Calculated properties

Formula & Symmetry & System & Theory & Remark & Result & experiment \\
\hline
LaPdSn & Pnma & - & r2SCAN+rVV10 & - & formation enthalpy -0.99 eV per atom & - \\
Bi2SbTe3 & P-3m1 & neutral Te vacancy, Te-rich & r2SCAN+D4 & - & formation energy 1.76 eV & - \\
Cu3InO6 & R-3m & - & r2SCAN+rVV10 & - & compression modulus 57 GPa & - \\
AsIO$_5$ & #9 & nitrogen-for-oxygen substitution & the study of a defect (r2SCAN, against HSE06's band edges) & - & ΔE$_f$ of the defect at midgap under optimal growth conditions for its formation 4.18 eV & - \\
RbCu3Te2 & C2/m & - & r2SCAN+rVV10 & - & mean atomic volume 23.7 A^3/atom & - \\
AuBe$_7$Cd$_{32}$Te$_{40}$ & #82 & - & r2SCAN+rVV10 & - & compression modulus 45 GPa & - \\
HgMg$_{26}$Se$_{27}$ & #225 & - & r2SCANh & - & computed band-gap energy 2.28 eV & - \\
SrSiN$_2$ & #14 & face: (0 1 0) & a search for surface states (r2SCAN) & - & computed part of the energy gap E$_g$ taken up by surface states 0.93 eV; computed extent of occupied surface states into the band gap 0.16 eV; computed in-gap extent of unoccupied surface states below the bulk CBM 0.77 eV & - \\
ZnBa$_3$O$_4$ & #62 & - & HSE & - & computed direct band gap 4.35 eV & - \\
Zn$_3$CuLa & #63 & - & r2SCAN+rVV10 & - & D$_{calc}$ 7.17 g/cm³; E$_{hull}$ (compound itself excluded from the hull) 43 meV atom⁻¹; atomization energy per atom 2.97 eV per atom; total DOS at the Fermi energy 0.65 per eV per atom & - \\
AgGaTe2 & P-4m2 & - & r2SCAN+rVV10 & - & D$_{calc}$ 5.95 g/cm³; E$_{hull}$ (compound itself excluded from the hull) 32 meV atom⁻¹; atomization energy per atom 3.07 eV per atom & AgGaTe2 (I-42d): cohesive energy 2.81 eV per atom (heat of atomization); AgGaTe2 (chalcopyrite, I-42d): density 6.05 g/cm³ (X-ray) \\
β′-AlTiNi$_2$ & - & - & r²SCAN & - & mean atomic volume 12.5 A^3/atom & - \\
Pb2V2O7 & P21/c & - & r2SCAN+U & - & D$_{calc}$ 6.32 g/cm³; E$_{hull}$ (compound itself excluded from the hull) -25 meV atom⁻¹ & density 6.49 g/cm³ (chervetite) \\
BaPd2Ga & Pnma & - & r2SCAN+rVV10 & - & compression modulus 72 GPa & - \\
TmKO$_2$ & #166 & - & HSE & 4f levels left out & computed band-gap energy 5.69 eV & - \\
MgFe48Sn15 & Fmm2 & - & r²SCAN & - & D$_{calc}$ 8.24 g/cm³; E$_{hull}$ (compound itself excluded from the hull) 74 meV atom⁻¹; atomization energy per atom 4.22 eV per atom; total DOS at the Fermi energy 0.46 per eV per atom & - \\
stannite-type SnZnAg$_2$S$_4$ & - & - & the study of doping limits (r2SCAN, against HSE06's band edges) & - & n-type Fermi-level limit below E$_C$ 0.217 eV; VBM-referenced Fermi energy at the hole-doping limit 0.06 eV & - \\
antiperovskite Pr3InN & Pm-3m & - & r²SCAN & - & minimum swap energy ΔE$_{swap}$ over pairs of unlike atoms 5.10 eV & - \\
Co$_4$Fe$_3$Si & #123 & - & r²SCAN & - & mean atomic volume 11.2 A^3/atom & - \\
Y$_3$C$_2$ & #164 & - & r²SCAN & - & modulus of rigidity 29 GPa; elastic modulus 74 GPa & - \\
Co$_2$N & #58 & - & r²SCAN & - & compression modulus 197 GPa & - \\
Bi6UO12 & R-3 & - & r²SCAN & - & formation enthalpy -1.74 eV per atom & - \\
BaPd2Au3 & P6/mmm & - & r²SCAN & - & mean atomic volume 20.8 A^3/atom & - \\
La3Ni2Si3 & Cmcm & - & r²SCAN & - & modulus of rigidity 39 GPa; elastic modulus 100 GPa & - \\